DFT results

[r2SCAN+rVV10//rev-vdW-DF2] dissociation of adsorbed CH3NH into adsorbed CH3N and H on Mo(110) (remark: not checked against measurements): reaction energy E_rxn, non-interacting separate adsorbates = -1.12 eV
[optB88-vdW//rev-vdW-DF2] reaction Mo(CH3C(CH2)(CH3)N)* → Mo* + CH3C(CH2)(CH3)N* on Si-terminated hexagonal MoSi2(10-11) (remark: this method puts whole depositions too far uphill): reaction energy E_rxn, non-interacting separate adsorbates = 0.67 eV
[RPBE//rev-vdW-DF2] the reaction CH3CNHCH2* → CH3CNHCH* + H* on Rh(111) (remark: not checked against measurements): reaction energy E_rxn, non-interacting separate adsorbates = -0.31 eV
[rev-vdW-DF2] Cu(CH3C(O)CHC(CH2)O)* → Cu* + CH3C(O)CHC(CH2)O* on θ-CuAl2(001) (Al termination) (remark: this method puts whole depositions too far uphill; the surface itself rearranges): reaction energy E_rxn, non-interacting separate adsorbates = -0.78 eV